Calculated properties

the Al vacancy on Al/Cu-terminated C2/m CuAl(20-1), top atoms shifted to the lowest form found in the cut's own cell, cell with β = 125° by DFT (r2SCAN) (remark: not checked against measurements; its lowest form is Cu vacancy plus Cu on Al's site; this form of the face wouldn't be stable in equilibrium) → effective formation energy (stoichiometric bulk reference, 300 °C) 0.30 eV
silicon adatom on a (001)-oriented, Si/Ti-terminated surface of FeB-structure TiSi, ideal cut, lowest-energy termination by RPBE (remark: not checked against measurements; this ideal face wouldn't be stable in equilibrium) → effective formation energy (stoichiometric bulk reference, 300 °C) 0.00 eV